Calculated properties

beta-Si3N4 in P6_3/m, #176, complex formed by a Ti-on-Si substitution and a P-on-Si substitution, charge -2, spin 1/2, about C1 symmetry, nucleus: Ti with 4 N at 1.93 to 1.99 Å, part of the defect and with the most spin by DD-PBE0 on HSE06 geometries (remark: transition-metal guests' couplings missed their lab check; the orbital term is left out, and may be large) -> A_dip(⁴⁷Ti) (A∥ = A_iso + 2A_dip) -15.2 MHz
MgO(111) surface carrying 13.1 bridging OH groups per nm², band of the bend of OH bonded to Hf and three Mg (one mode per cell) at the reacting site after the step O-H* + Hf(NMe2)4 → O-Hf(NMe2)3* + HNMe2, A_cell = 0.9 nm² by rev-vdW-DF2 (remark: such values missed their lab check in r2SCAN+rVV10; the product may have lower forms) -> ν̃_harm 811 cm^-1
Ti2CN in I4_1/amd, #141, vacancy-mediated migration of Ga, atomically ordered alloy, impurity substituting for titanium and paired with a vacant titanium site by r2SCAN -> net atomic charge of Ga from Bader analysis, lowest-energy state 1.54 e, local magnetic moment on Ga in the most stable configuration 0 μB, defect relaxation volume in the ground state -0.7 Å3, shortest Ga-C distance in the lowest-energy state 2.06 Å, shortest Ga-N distance in the lowest-energy state 2.19 Å
cyclo[C(CH3)CH2CH2CHCH](ads) on Ir(100) by rev-vdW-DF2 (remark: this method missed its lab check) -> formation energy referenced to gas-phase CH4 and H2 3.61 eV
amorphous GeSe2, reaction Ge-Se + HBr → Ge-Br + H-Se of one molecule with one Ge-Se bond, at one 2.44 Å bond picked for a low product, with the attacked Ge bonded to 2 Se, and the leaving Se to 2 Ge at an angle of 94° to the bond by r2SCAN+rVV10 (remark: not checked against measurements; a learned potential made the glass) -> initial-state energy (molecule next to the bond) referenced to the free gas and the bare glass -0.10 eV
substitutional Ga on the W site in amorphous Ru46W28N26, arithmetic mean over sites by r2SCAN (remark: not checked against measurements; a learned potential made the glass; only 1 site gave a value; sites were chosen for an easy hop of the host's atom) -> energy gained on bringing a W vacancy from far away to a neighbouring site -0.75 eV, Q − Q_self for the vacancy hop, with W as the self-diffusing atom (barrier difference less binding) -0.33 eV
Si–O bond cleavage in Si(OH)2F-OSi(OH)3 (a cluster model of SiO2) by F⁻ in aqueous solution, with 1 more explicit water and 1 M etchant, adduct-forming associative path by DLPNO-CCSD(T)/CBS//B3LYP-D4 plus ωB97M-V/SMD solvation (remark: this method missed its lab check; with so few waters the separated reactants lie too high, so the etchant seems too reactive) -> ΔGRC relative to isolated reactants (T = 25 °C) -39.0 kJ/mol, free energy of the Si–F bond-forming transition state TS1 relative to the isolated reactants at 25 °C -21.7 kJ/mol, G(adduct intermediate) − G(separated reactants) at 25 °C -48.1 kJ/mol, ΔG‡(TS2) with respect to the separated reactants for Si–O bond scission at 25 °C 17.6 kJ/mol, ΔGPC relative to isolated reactants (T = 25 °C) -43.0 kJ/mol
amorphous-phase In2O3, O atom (bonded to 4 In at 2.15 to 2.23 Å), undefected host, quenched structure no. 6 by HSE06 on r2SCAN geometries (remark: such values missed their lab check; a learned potential made the glass) -> C_Q (e²qQ/h) of ¹⁷O 1.36 MHz
zircon-type HfSiO4, complex formed by a Si vacancy and a Ti-on-Hf substitution, charge -1, spin 1/2, about C2v symmetry, nucleus: Hf with 8 O at 2.10 to 2.26 Å, 4.78 Å from the atom with the most spin, mean of 2 alike by HSE06 -> net unpaired spin inside the atomic Voronoi polyhedron -0.001 electrons, d-orbital spin population in the atom's PAW sphere -0.001 electrons
N on O's site with added H near the interface of amorphous Al2O3 on amorphous InGaZn4O7, 0.3 Å into the amorphous Al2O3 from interface 1 by HISS (remark: one site in one model; a metastable level in HSE06; the same calculation in HSE06 missed its lab check) -> Fermi level above the amorphous InGaZn4O7 VBM at which charge states +2 and +1 have equal formation energy 1.30 eV, Fermi level above the amorphous InGaZn4O7 VBM at which charge states +1 and 0 have equal formation energy 1.34 eV, Fermi level above the amorphous InGaZn4O7 VBM at which charge states -1 and -2 have equal formation energy 2.66 eV
3C-SiC in F-43m, #216, Pb-on-C substitution, charge state +3, 3 unpaired electrons by r2SCAN -> Pb displacement from the ideal lattice site 0.00 Å
aqueous conversion of [TiO(C5H7O2)2(H2O)] (distorted octahedral, singlet, ligand bound by 4 carbonyl O) to [TiO(C5H7O2)2] (square pyramidal, singlet, ligand bound by 4 carbonyl O), balanced by liquid water; ligand, in any protonation state: acetylacetonate by r2SCAN-D4/SMD//B3LYP-D4 with no outer waters (remark: not checked against measurements) -> standard Gibbs energy difference (products − reactants) at 25 °C -2.8 kJ/mol